formula & symmetry & method & ΔE$_{f}$ [eV/atom] \\
\hline
CuYTe$_{2}$ & R3m, no. 160 & HSE06 & -0.87 \\